{"formula": "C1 Fe1 Ge2 Mn1 Y2", "sg": "#8", "xc": "r2SCAN meta-GGA", "11 component of the elastic stiffness tensor in Voigt notation [GPa]": 195, "12 component of the elastic stiffness tensor in Voigt notation [GPa]": 50.6, "13 component of the elastic stiffness tensor in Voigt notation [GPa]": 31.2, "22 component of the elastic stiffness tensor in Voigt notation [GPa]": 187, "23 component of the elastic stiffness tensor in Voigt notation [GPa]": 92.4, "33 component of the elastic stiffness tensor in Voigt notation [GPa]": 159}
{"formula": "C16H22N10O10", "sg": "P-1", "xc": "r²SCAN+rVV10", "45 component of the elastic stiffness tensor in Voigt notation [GPa]": 1.2, "46 component of the elastic stiffness tensor in Voigt notation [GPa]": 1.7, "56 component of the elastic stiffness tensor in Voigt notation [GPa]": -0.4}
{"formula": "Al6 La4 O15", "sg": "#15", "xc": "r2SCAN meta-GGA", "46 component of the elastic stiffness tensor in Voigt notation [GPa]": 14.4}
{"formula": "Ca2LaAlN", "sg": "P4/mmm", "xc": "r2SCAN meta-GGA", "11 component of the elastic stiffness tensor in Voigt notation [GPa]": 95.0, "12 component of the elastic stiffness tensor in Voigt notation [GPa]": 32.2, "13 component of the elastic stiffness tensor in Voigt notation [GPa]": 39.2, "33 component of the elastic stiffness tensor in Voigt notation [GPa]": 125, "44 component of the elastic stiffness tensor in Voigt notation [GPa]": 42.5, "66 component of the elastic stiffness tensor in Voigt notation [GPa]": 37.7}